DFT results

## 4H-SiC, Be-H pair (Be_Si–Hᵢ), 4H polytype, charge 0, spin 1/2, on the quasi-cubic site of Si, about C1 symmetry, nucleus: Si with 4 C at 1.87 to 1.92 Å, 1.87 Å from the atom with the most spin
PBEsol on HSE06 geometries results
remark: the isotropic part lacks core polarization
²⁹Si a_iso: 10.5 MHz
b(²⁹Si) (A∥ = a + 2b): -1.05 MHz